Calculated properties

Q: What does GGA-PBEsol give for AlCNZr [P4/mmm, no. 123]?
A: The calculated band gap is 0.0 eV.

Task: estimate the GGA-PBEsol result for SnPI [Cm].
Answer: hole mass (harmonic mean over directions) 0.604 m_e, shear modulus (Hill average) 11.84 GPa and Young's modulus (Hill average) 30.51 GPa

Task: estimate the GGA-PBE result for a 2D slab of Ge2SSe (+0.5% biaxial strain in its plane) (remark: doubtful: it relaxed to a cell whose proportions differ from the given one's by over 8%).
Answer: energy relative to the unstrained cell 0.327 meV/atom and mean in-plane stress, positive in tension 0.246 N/m

Task: estimate the MACE-MPA-0 (machine-learned potential) result for C4N4Nb7Ta [C2, no. 5].
Answer: shear modulus (Hill average) 108.5 GPa, Young's modulus (Hill average) 293.1 GPa, Poisson's ratio (Hill average) 0.350, longitudinal speed of sound in a polycrystal 7.409 km/s, transverse speed of sound in a polycrystal 3.554 km/s and elastic Debye temperature 530.2 K